* solid Y2(C5H4Me)4(OiPr)2, 2 formula units per primitive cell of the P21/c molecular crystal: rev-vdW-DF2 mean Y-O bond length 2.239 Å, mean Y-C bond length 2.675 Å, mean bridged Y-Y distance 3.526 Å, shortest intermolecular C-H contact 2.56 Å, shortest intermolecular H-H contact 2.14 Å, shortest intermolecular C-C contact 3.53 Å